Calculated properties

compound & system & functional & remark & result \\
\hline
bare cobalt(0001) & reaction MoCl5 → MoCl4* + Cl* at a full inhibitor layer of butylphosphonic acid (bound by BuPO3H2 → PC4H10O3* + ½ H2; 5.4 per nm²), cell footprint 1.47 nm², gas pressure set to 10 Pa & transition-state theory on optB88-vdW//r2SCAN+rVV10 & not checked against measurements; a surface atom is drawn up, over an unknown barrier; an upper limit; from a constrained structure, not a true saddle; the true top may be higher; with estimated vibrations & lg of the reactive collision probability at the surface at 400 °C -31.1 \\
amorphous Al$_2$O$_3$ film surface with an areal OH density of 7.2/nm² & reaction [C7H5O2]* + MoCl5 → Cl* + [C7H5O2]MoCl4* at a full inhibitor layer of benzoic acid (bound by PhCOOH + OH* → C7H5O2* + H2O; 4.5 per nm²), cell footprint 1.11 nm², gas pressure set to 10 Pa & transition-state theory on HSE06-D3(BJ)//r2SCAN+rVV10 & not checked against measurements; from a constrained structure, not a true saddle; one patch of a glass that a learned potential made; the slab has a lower form; with estimated vibrations & lg of the reactive collision probability at the surface at 400 °C -33.2 \\
0.50 ML O/W(110) in the (2×1) phase (3-fold hollow sites) & reaction MoCl5 → MoCl4* + Cl*, cell footprint 1.13 nm², gas pressure set to 10 Pa & transition-state theory on r2SCAN+rVV10 & this method missed its lab check on sticking probabilities; an upper limit; no saddle was found & lg of the reactive collision probability at the surface at 250 °C 0.0 \\
amorphous SiO2 with 4.1 OH per nm² & reaction [C4H9O3P]H* + Ru(EtCp)(dmpd) → [C4H9O3P]Ru(EtCp)* + Hdmpd (Ru(EtCp)(dmpd) = (2,4-dimethylpentadienyl)(ethylcyclopentadienyl)ruthenium) at a full inhibitor layer of butylphosphonic acid (bound by BuPO3H2 + OH* → PC4H10O3* + H2O; 3.4 per nm²), 1.45 nm² cell, gas at 10 Pa & transition-state theory on rev-vdW-DF2//r2SCAN+rVV10 & not checked against measurements; a higher saddle may lie on the way; an unconfirmed saddle; one patch of a glass that a learned potential made; the slab has a lower form; with estimated vibrations & lg of the reactive collision probability at the surface at 250 °C -15.0 \\
amorphous HfO2 with 6.7 OH per nm² & reaction OH* + Hhfac → hfac* + H2O (Hhfac = hexafluoroacetylacetone (enol)), 1.19 nm² cell, gas at 10 Pa & transition-state theory on optB88-vdW//r2SCAN+rVV10 & r2SCAN+rVV10 missed its lab check on sticking probabilities; one patch of a glass that a learned potential made & lg of the reactive collision probability at the surface at 250 °C 0.0 \\
TiN(111) + 1 ML O (next-layer N sites) + 1/3 ML H (on O) & reaction O-H* + Mo(NtBu)2(NMe2)2 → O-Mo(NtBu)2(NMe2)* + HNMe2 (with further changes of bonds; Mo(NtBu)2(NMe2)2 = bis(tert-butylimido)bis(dimethylamido)molybdenum), cell footprint 1.62 nm², gas pressure set to 10 Pa & transition-state theory on r2SCAN+rVV10 & this method missed its lab check on sticking probabilities; an upper limit; no saddle was found & lg of the reactive collision probability at the surface at 250 °C 0.0 \\
bare ruthenium(0001) & reaction [C4H9S]* + TiBr4 → Br* + [C4H9S]TiBr3 at a full inhibitor layer of butanethiol (bound by BuSH → C4H9S* + ½ H2; 5.7 per nm²), less one molecule per cell,, cell footprint 1.57 nm², gas pressure set to 10 Pa & transition-state theory on optB88-vdW//r2SCAN+rVV10 & not checked against measurements; from a constrained structure, not a true saddle; the products lie above the transition state; the top may be a constrained point on the way into the layer; with estimated vibrations & lg of the reactive collision probability at the surface at 400 °C -4.9 \\
bare Mo(110) & reaction MoO2Cl2 → MoOCl2* + O* at a full inhibitor layer of (dimethylamino)dimethyl(octyl)silane (bound by SiMe2(nOct)(NMe2) → SiC12H28N* + ½ H2; 2.6 per nm²), 1.54 nm² cell, gas at 10 Pa & transition-state theory on rev-vdW-DF2//r2SCAN+rVV10 & not checked against measurements; from a constrained structure, not a true saddle; the top may be a constrained point on the way into the layer; with estimated vibrations & lg of the reactive collision probability at the surface at 400 °C -3.5 \\
Si(110), with one H on each top Si atom & reaction Si-H* + Hf(NEtMe)4 → Si-Hf(NEtMe)3* + HNEtMe (Hf(NEtMe)4 = tetrakis(ethylmethylamido)hafnium), 1.25 nm² cell, gas at 10 Pa & transition-state theory on ωB97M-V//r2SCAN+rVV10 & r2SCAN+rVV10 missed its lab check on sticking probabilities; a higher saddle may lie on the way & lg of the reactive collision probability at the surface at 250 °C -8.4 \\